Simulation summary

GaY$_{4}$Se$_{8}$ (F$\bar{4}$3m, #216) by r2SCAN+rVV10 → shear modulus 13 GPa, Young's modulus 36 GPa
Tl2WO6 (P321) by r2SCAN meta-GGA → shear modulus 25 GPa, Young's modulus 69 GPa
W$_{3}$Ta$_{4}$As$_{2}$ (I4/mmm, #139) by r2SCAN meta-GGA → shear modulus 99 GPa, Young's modulus 237 GPa
Os$_{3}$ReScHo (R3m, #160) by r2SCAN meta-GGA → shear modulus 48 GPa, Young's modulus 134 GPa
LuAl3Te6 (P-31c) by r2SCAN+rVV10 → shear modulus 10 GPa, Young's modulus 23 GPa
RaSiSe3 (Pnma) by r2SCAN meta-GGA → shear modulus 20 GPa, Young's modulus 51 GPa
PbZn$_{2}$Si$_{6}$As$_{8}$ (P4$_{3}$32, #212) by r2SCAN meta-GGA → shear modulus 30 GPa, Young's modulus 75 GPa
MgGa2N2 (P63/mmc) by r2SCAN meta-GGA → shear modulus 110 GPa, Young's modulus 265 GPa
AlFeGe (I4mm, #107) by r2SCAN meta-GGA → shear modulus 84 GPa, Young's modulus 209 GPa
In$_{3}$CdGeN$_{5}$ (C222$_{1}$, #20) by r2SCAN meta-GGA → shear modulus 62 GPa, Young's modulus 162 GPa
MgCu$_{4}$O$_{5}$ (I4/m, #87) by r2SCAN meta-GGA → shear modulus 63 GPa, Young's modulus 161 GPa
Li2MgSnSe4 (P2/m) by r2SCAN+rVV10 → shear modulus 32 GPa, Young's modulus 78 GPa
VFe$_{2}$Si (Ama2, #40) by r2SCAN meta-GGA → shear modulus 101 GPa, Young's modulus 250 GPa
VHfSi (Pnma, #62) by DFT (PBEsol) → shear modulus 101 GPa, Young's modulus 255 GPa
MgPb$_{2}$CaO$_{6}$ (R$\bar{3}$, #148) by r2SCAN meta-GGA → shear modulus 53 GPa, Young's modulus 139 GPa
Au$_{3}$Ge$_{2}$P$_{4}$ (C2/c, #15) by r2SCAN meta-GGA → shear modulus 41 GPa, Young's modulus 107 GPa
LaAg3O4 (Pm-3n) by r2SCAN meta-GGA → shear modulus 26 GPa, Young's modulus 73 GPa
Hf$_{5}$Y$_{4}$N$_{10}$ (C2/m, #12) by r2SCAN meta-GGA → shear modulus 136 GPa, Young's modulus 333 GPa
LaPt3Al2 (P6/mmm) by r2SCAN meta-GGA → shear modulus 81 GPa, Young's modulus 208 GPa
TiZr$_{2}$O$_{6}$ (P321, #150) by r2SCAN meta-GGA → shear modulus 82 GPa, Young's modulus 216 GPa
copper(I) arsenide (P6$_{3}$/mmc, #194) by DFT (PBEsol) → shear modulus 31 GPa, Young's modulus 86 GPa
ZrHf$_{2}$YN$_{5}$ (Cmcm, #63) by r2SCAN meta-GGA → shear modulus 128 GPa, Young's modulus 320 GPa
NaLi5MgTe4 (Cmcm) by r2SCAN+rVV10 → shear modulus 14 GPa, Young's modulus 37 GPa
Ni$_{12}$TaTi$_{3}$ (P$\bar{6}$m2, #187) by r2SCAN meta-GGA → shear modulus 107 GPa, Young's modulus 276 GPa
Mn$_{2}$GeO$_{6}$ (Pmma, #51) by r2SCAN meta-GGA → shear modulus 131 GPa, Young's modulus 335 GPa
W4Mo (I4/m) by r2SCAN meta-GGA → shear modulus 153 GPa, Young's modulus 395 GPa
CaCrO3 (Pnma) by r2SCAN+U → shear modulus 108 GPa, Young's modulus 274 GPa
O3-nickel(IV) oxide by r2SCAN+U → shear modulus 43 GPa, Young's modulus 105 GPa
trivanadium heptaoxide (Cc, #9) by r2SCAN+rVV10 → shear modulus 77 GPa, Young's modulus 196 GPa
Ru$_{4}$Ca$_{3}$Si$_{4}$ (I4/mmm, #139) by r2SCAN meta-GGA → shear modulus 56 GPa, Young's modulus 138 GPa
Ti$_{6}$ZnN$_{4}$ (Cmcm, #63) by r2SCAN meta-GGA → shear modulus 128 GPa, Young's modulus 320 GPa
Cr2MoO6 (P-421m) by r2SCAN+U → shear modulus 118 GPa, Young's modulus 304 GPa